Q: What does DFT-HSE06 give for a (001)-oriented surface of Ba₂Ag₂S₂Se [C2/m] (film thickness 17.8 Å)?
A: The computed minimum direct energy gap is 2.074 eV.

Q: What does DFT-PBEsol give for the (001) surface of YFe4Sn6 [I-42m] (9.4 Å film)?
A: The work function is 4.56 eV.

Q: What does DFT (LDA) give for Ag₃AuS₂ [Ibam]?
A: The computed energy gap is 0.74 eV.

Q: What does DFT (LDA) give for a (001)-oriented surface of CrAl [P4/nmm] (film thickness 11.6 Å)?
A: The work function is 3.47 eV.

Task: estimate the DFT-r2SCAN result for a (112̄0)-oriented surface of BaPdAs [P6̄m2] (film thickness 6.5 Å).
Answer: mean nearest-neighbour distance 2.741 Å, distance between the top and bottom atomic planes of the slab 4.470 Å and shortest interatomic distance d_min 2.411 Å

Q: What does r²SCAN+SOC give for neutral gallium on the hafnium site (GaHf) in Hf₃Rh₂NiGa₃ [P31m] (supercell of 27 atoms)?
A: The near-Fermi-level density of states (DOS, window half-width ≈ 0.4 eV) is 0.462 states/eV per atom.

Q: What does r²SCAN+D3(BJ)-ATM give for a neutral lithium interstitial defect (Liᵢ) in Ga₂AlB₅N₈ [Pm] (32-atom supercell, elemental reference states) (remark: doubtful: it includes the strain energy of another functional's geometry)?
A: The E_f is 3.10 eV.

Q: What does DFT-HSE06 give for a neutral vacancy on the chlorine sublattice (VCl) (1-fold site) in CsCl₂ [P1̄] (supercell of 30 atoms)?
A: The computed HOMO-LUMO gap is 2.490 eV, the net spin magnetisation per cell is 1 μB and the largest local magnetic moment (spin contribution) is 0.414 μB.